DFT results

freestanding HfO2 membrane with (001) faces and 6 cation layers, derived from the monoclinic P21/c polymorph, 2×1 cell, bare, doped with 1 Al for Hf and 1 interstitial H per 53 Å² cell, dopants in the middle layers | LDA on r2SCAN+rVV10 geometries (remark: not checked against measurements) | solution energy (taking up corundum and H2O and giving off monoclinic HfO2): 0.789 eV per Al | magnitude of the change on doping in the vacuum-level step: 0.05 eV